Calculated properties

Calculations on Sr3Mg8Cr(PO4)8 (P-1) with PBE0 yield a calculated band gap of 4.52 eV.